Simulation summary

Crystal  Space group  System  Theory  Remark  Result
Pd2Ir19Hf14Sc14  #1  far pair  HSE03  doubtful: it includes the strain energy of another functional's geometry  pair interaction energy E_int (negative values indicate attraction) -0.022 eV
ordered BaS0.25Se0.75  #166  -  PET-MAD-S 1.6 (machine-learned potential)  -  VRH shear modulus G 24.85 GPa; VRH Young's modulus 61.97 GPa; c11 72.55 GPa; c12 22.00 GPa; c13 28.16 GPa; c33 65.36 GPa
Pt4TiPd3Si2Ge2  I4mm  -  MVS  -  computed energy band gap 0.0 eV
MnSeF  #156  -  r²SCAN  -  DOS near E_F (about ±0.2 eV) 0.325 states/eV per atom; ⟨v_F⟩ 3.196 10⁵ m/s; spin polarization near E_F 99.99 %; maximum spin magnetic moment on a single atom 3.994 Bohr magnetons